When Au4Ca4AsP3 (Imm2, #44) is calculated with HSE06 hybrid DFT (remark: doubtful: it includes the strain energy of another functional's geometry), the ΔE_mix vs. P63mc CaAuAs and P63mc CaAuP is 2.632 meV per atom.